Calculated properties

With rev-vdW-DF2 with HSE06 band edges, we obtain for the La_Ge defect in α-germanium(II) selenide (chemical potentials referenced to the elemental phases) (remark: not converged with the cell's size; not checked against measurements) a defect formation enthalpy with the Fermi energy at midgap of -3.68 eV and a q minimizing the formation energy E_f(q) at E_F = E_g/2 above the VBM of 1 e.
Calculations on interstitial Li in cubic La2O3 (Ia-3) (with the pure elements as reservoirs) with hybrid DFT (HSE06) (remark: a lower state may be missing; not checked against measurements) yield a defect formation enthalpy with the Fermi energy at midgap of -1.15 eV, a q minimizing the formation energy E_f(q) at E_F = E_g/2 above the VBM of 1 e, a formation energy at the VBM for charge state +1 of -3.62 eV and a formation energy at the VBM for charge state 0 of 0.80 eV.
Calculations on the Zr_Al defect in zinc-blende aluminium antimonide (chemical potentials referenced to the elemental phases) with r2SCAN+rVV10 with HSE06 band edges (remark: not checked against measurements) yield a defect formation enthalpy with the Fermi energy at midgap of 1.22 eV and a q minimizing the formation energy E_f(q) at E_F = E_g/2 above the VBM of 1 e.
With hybrid DFT (HSE06), we obtain for substitutional vanadium on the Sn site in romarchite (tin(II) oxide) (chemical potentials referenced to the elemental phases) (remark: an unsure finite-size correction; a hybrid suits this metal reservoir poorly; not checked against measurements) a defect formation enthalpy with the Fermi energy at midgap of -1.59 eV, a q minimizing the formation energy E_f(q) at E_F = E_g/2 above the VBM of 0.00 e and a formation energy at the VBM for charge state 0 of -1.59 eV.